Calculated properties

## Al2Ca in Fd-3m, no. 227, aluminum self-interstitial, Al–Al dumbbell centered on the Al lattice site, lowest-energy dumbbell identified
RPBE + dilute-defect thermodynamics with r2SCAN vibrations results
remark: not checked against measurements
base-10 logarithm of the equilibrium number of defects per lattice site at 400 °C in the stoichiometric compound: -17.0
log10 c_eq (per lattice site) at 400 °C, Al-rich by 0.2 at.%: -15.1
log10 c_eq (per lattice site) at 400 °C, Ca-rich by 0.2 at.%: -19.4